Computed values

We ran r2SCAN on RuTaO$_4$ (P2$_1$/c, no. 14) and found that its maximum site-projected spin moment is 0.809 μ_B.
When Sn$_2$GdKO$_6$ (P4/mmm, no. 123) is calculated with WC, the maximum site-projected spin moment is 7.010 μ_B.
We ran r2SCAN on CsRbCrF6 (Cmcm) and found that its maximum site-projected spin moment is 1.960 μ_B.
We ran PBE on TaTiPb$_2$O$_6$ (P4/mmm, no. 123) (+0.8% uniaxial strain along [110]) (remark: doubtful) and found that its maximum site-projected spin moment is 0.351 μ_B.
When VP2O7 (P21) is calculated with PBE+U, the maximum site-projected spin moment is 1.023 μ_B.
When TiBr$_2$ (Fm$\bar{3}$m, no. 225) is calculated with r2SCAN, the maximum site-projected spin moment is 1.680 μ_B.
We ran LDA on ilmenite-type SnMnO$_3$ (R$\bar{3}$, no. 148) and found that its maximum site-projected spin moment is 4.738 μ_B.
When RuVBa4O8 (P4/mmm, No. 123) is calculated with r2SCAN, the maximum site-projected spin moment is 1.010 μ_B.
We ran WC on VCrO$_4$ (I4$_1$md, no. 109) (+2.25% shear strain between [100] and [001]) and found that its maximum site-projected spin moment is 2.053 μ_B. Experiment gives unstrained VCrO4 (VCrO4 type, Cmcm) an ordered moment of 2.1 μB (for Cr, neutron diffraction).
When CaCoSiO4 (Pnma) is calculated with PBE+U, the maximum site-projected spin moment is 2.730 μ_B.
When CoVCrO4 (Imma) is calculated with r2SCAN, the maximum site-projected spin moment is 2.890 μ_B.
When Ti$_3$VO$_8$ (C222, no. 21) is calculated with LDA, the maximum site-projected spin moment is 0.802 μ_B.